Calculated properties

1. Cu2Al2SeS3 [C2]: HLE17 average electron effective mass 0.26 m_e
2. CdB2TiO6 [R-3]: r2SCAN average electron effective mass 2.35 m_e
3. Rb2SnHg2Te4 [C2/m]: HSEsol average electron effective mass 0.29 m_e
4. YInO3 [Pna21]: r2SCAN average electron effective mass 0.39 m_e
5. Y3Ga2InN6 [C2/m]: HSE06 average electron effective mass 0.15 m_e
6. MnCoF6 [R-3]: HSE06 (remark: not the ground state) average electron effective mass 2.16 m_e
7. MnHfF6 [R-3]: r2SCAN (remark: doubtful) average electron effective mass 1.81 m_e
8. Re2MoS4SeTe [Cm]: TASK average electron effective mass 0.88 m_e
9. BaSrHf2O6 [Imm2]: HISS average electron effective mass 0.55 m_e
10. Be3Mg2CdSe6 [C2]: r²SCAN+D4 average electron effective mass 0.22 m_e
11. Ca3Mg2Cu2P4 [P-3m1]: optPBE-vdW average electron effective mass 0.48 m_e
12. LiIrSe2 [P-3m1]: r2SCAN average electron effective mass 0.34 m_e
13. SrScAgS3 [Cmcm]: PBEsol average electron effective mass 0.81 m_e
14. Rb2SbF5 [Cmcm]: PBEsol average electron effective mass 1.06 m_e
15. SnPtS4 [P3m1], periodic 1/1 multilayer: MS-PBEl average electron effective mass 0.56 m_e
16. K4BeBi2 [R-3m]: r²SCAN+SOC average electron effective mass 0.22 m_e
17. ZnGaSbTe [R3m]: r2SCAN average electron effective mass 0.06 m_e
18. InAl2P2Sb [Imm2]: r2SCAN average electron effective mass 0.34 m_e
19. Y2S2Se [Immm]: PBEsol average electron effective mass 0.42 m_e
20. Ba7CaO8 [P-6m2]: r2SCAN average electron effective mass 0.61 m_e
21. CdZn3S3Se [Pmm2]: PBEsol+D3(BJ)-ATM average electron effective mass 0.14 m_e
22. Ba2AlNbO6 [P4/mmm]: r2SCAN (remark: doubtful) average electron effective mass 0.45 m_e
23. B2Cl3I3 [P-6]: r²SCAN+D3(BJ) average electron effective mass 1.94 m_e
24. Ag2B2Te3Se [C2]: PBEsol average electron effective mass 0.22 m_e